Computed values

With DFT-PBE, we obtain for Li3MgTaO5 (P-1, No. 2) a ΔH_f of -2.52 eV per atom.
Calculations on K2CN2 (C2/m, No. 12) with DFT-r2SCAN yield a calculated VBM–CBM gap of 3.87 eV.